| Crystal | Space group | Case | Functional | Remark | Result |
|---|---|---|---|---|---|
| Mn$_{2}$AlO$_{6}$ | - | film with its surfaces parallel to the (10$\bar{1}$0) planes, about 8 Å thick (on the ordered crystal's own axes) | EV93 | - | density of states within about 0.2 eV of the Fermi level 0.307 states/eV per atom; spin polarisation near the Fermi level 100 %; largest spin moment on one atom 2.641 μB |
| monoclinic Cr$_{2}$AgS$_{4}$ | C2/m | (001)-oriented surface, 5.3 Å film | DFT (PBEsol) | - | density of states within about 0.2 eV of the Fermi level 0.701 states/eV per atom; spin polarisation near the Fermi level -16.31 % |
| Heusler TmAg2In | - | - | r2SCAN+SOC | - | density of states within about 0.2 eV of the Fermi level 1.236 states/eV per atom; largest spin moment on one atom 1.408 μB; largest orbital moment on one atom, in size 1.168 μB |
| NbIr | - | film with its surfaces parallel to the (101) planes, about 9 Å thick, with Ta for the outermost Nb | DFT (r2SCAN) | - | density of states within about 0.2 eV of the Fermi level 0.806 states/eV per atom |
| CaY$_{3}$ | - | film with its surfaces parallel to the (0001) planes, about 11 Å thick ({0001} on the underlying hexagonal axes), with La for the outermost Ca | SG4 | - | density of states within about 0.2 eV of the Fermi level 1.984 states/eV per atom |
| monoclinic Ag$_{3}$Cu$_{4}$ | Cm | - | vdW-DF3-opt2 | - | density of states within about 0.2 eV of the Fermi level 0.262 states/eV per atom |
| monoclinic BaPd$_{2}$SnSb | P2$_{1}$/m | (010)-oriented surface, 9.3 Å film | DFT (r2SCAN) | doubtful | density of states within about 0.2 eV of the Fermi level 0.648 states/eV per atom |
| tetragonal CaPd$_{4}$In$_{2}$ | I4/mcm | (100)-oriented surface, 7.9 Å film | hybrid DFT (HSE06) | doubtful | density of states within about 0.2 eV of the Fermi level 0.352 states/eV per atom |
| rhombohedral FeRh$_{4}$Si$_{2}$ | R$\bar{3}$m | - | DFT (r2SCAN) | - | density of states within about 0.2 eV of the Fermi level 0.297 states/eV per atom; spin polarisation near the Fermi level -1.36 %; largest spin moment on one atom 3.317 μB |
| tetragonal FeCoPt | I4mm | - | HSEsol | - | density of states within about 0.2 eV of the Fermi level 0.362 states/eV per atom; spin polarisation near the Fermi level -41.83 %; largest spin moment on one atom 3.354 μB |
| tetragonal Ti$_{5}$Ni$_{3}$ | P4/mmm | - | SOGGA | - | density of states within about 0.2 eV of the Fermi level 1.100 states/eV per atom |
| GdRu2B2 | Fddd | (010) surface, 4.4 Å film | HSEsol | - | density of states within about 0.2 eV of the Fermi level 0.467 states/eV per atom; spin polarisation near the Fermi level 2.20 %; largest spin moment on one atom 7.060 μB |
| cubic ordered Si$_{0.5}$Sn$_{0.5}$ | I2$_{1}$3 | (001)-oriented surface, 14.3 Å film, hydrogen-capped | HSEsol | - | density of states within about 0.2 eV of the Fermi level 0.133 states/eV per atom |
| trigonal Ta$_{4}$W$_{2}$Mo$_{3}$ | P$\bar{3}$m1 | (10$\bar{1}$0)-oriented surface, 11.7 Å film | DFT (r2SCAN) | - | density of states within about 0.2 eV of the Fermi level 0.788 states/eV per atom |
| Zr$_{3}$Pt$_{3}$ZnAl$_{2}$ | - | film with its surfaces parallel to the (010) planes, about 12 Å thick ({10-10} on the underlying hexagonal axes), with Ni for the outermost Pt | DFT (r2SCAN) | - | density of states within about 0.2 eV of the Fermi level 0.665 states/eV per atom |
| MgYPt2Si2 | P-3m1 | (11-20) surface, 8.4 Å film | hybrid DFT (HSE06) | - | density of states within about 0.2 eV of the Fermi level 0.415 states/eV per atom |